DFT results

Crystal, Space group, System, Method, Mean atomic volume [Å³ per atom]
NiSnN2, I-42d, -, DFT-r2SCAN, 12.8
Ga2SeTe2, Imm2, -, DFT-PBEsol, 28.8
SrNi2Ga5, Immm, -, DFT-r2SCAN, 17.1
ordered Ba0.5Ca0.5RuO3, Pmn21, -, MACE-MPA-0 (machine-learned potential), 12.7
CoCu4Ti7, Cmm2, -, DFT-r2SCAN, 14.8
Sn3Ge3Se2Te4, Cm, -, r²SCAN+rVV10, 28.2
ordered Cd0.2Zn0.8S0.4Se0.6, Imm2, -2% (100) biaxial strain, PBEsol+D3(BJ), 21.0
V2ReAl, P42/mmc, -, TM, 13.7